AlMg2La (F-43m, No. 216) | DFT (r2SCAN) | permittivity at 633 nm (ε1) 14 | permittivity at 633 nm (ε2) 34
NbMgSc2C (P4/mmm, No. 123) | DFT (r2SCAN) | electrons per atom (filled shells, Sc 3d) 1.9 | band centre from the Fermi level (filled shells, Sc 3d) -1.54 eV | electrons per atom (filled shells, Nb 4d) 4.4 | band centre from the Fermi level (filled shells, Nb 4d) -1.66 eV | electrons per atom (filled shells, C 2p) 3.5 | band centre from the Fermi level (filled shells, C 2p) -2.97 eV
ScPtF6 (P-1, No. 2) | DFT (r2SCAN) | mean spins with what they induce (Pt) 1 μB
Mg3Ag3Zn2 (Immm) | DFT (r2SCAN) | reflectance (450 nm) 76 % | reflectance (550 nm) 76 % | reflectance (633 nm) 75 % | reflectance (650 nm) 75 %
erbium rhodium boride (ErRh4B4) (P42/nmc, No. 137) | DFT (r2SCAN) | absorption of a small sphere in water (400 to 700 nm) 14 μm²/μm³ | absorption of a small sphere in water (700 to 1350 nm) 5.2 μm²/μm³
Ag2BaS2 (I41/amd, No. 141) | r2SCAN+rVV10 | electron mass (in the ab plane) 0.81 m_e | electron mass (along c) 0.35 m_e
La3GeP (Pmmn, No. 59) | r2SCAN+rVV10 | resistivity times mean free path along worst axis 32.8 ×10⁻¹⁶ Ω m² | spin polarisation of current 7 %
Ni2MgCuBa2F14 (P-1, No. 2) | r2SCAN+U | electrons per atom (filled shells, Ba 5p) 6.0 | band centre from the Fermi level (filled shells, Ba 5p) -9.85 eV | electrons per atom (filled shells, Cu 3d) 8.8 | band centre from the Fermi level (filled shells, Cu 3d) -5.21 eV | electrons per atom (filled shells, Ni 3d) 8.0 | band centre from the Fermi level (filled shells, Ni 3d) -2.92 eV
Nb2S3 (C2/m, No. 12) | DFT (r2SCAN) | shear modulus 54.7 GPa | Young's modulus 137 GPa | Poisson ratio 0.25 | density 5.19 g/cm³ | hydrostatic bulk modulus 90.1 GPa | universal anisotropy index 1.1; vs measured: Nb2S3 (phase not stated): density = 6 g/cm³ (x-ray)
AlK2CsF6 (P21/c, No. 14) | DFT (r2SCAN) | hole mass (at 2° from the normal to the ab plane) 15 m_e
CdHgSe2 (P-4m2, No. 115) | r2SCAN+rVV10 | mean Bader charge (Hg) 0.44 e | mean Bader charge (Cd) 0.81 e | mean Bader charge (Se) -0.62 e
Zn3Rh2La (P6/mmm, No. 191) | DFT (r2SCAN) | volume 17.4 Å³/atom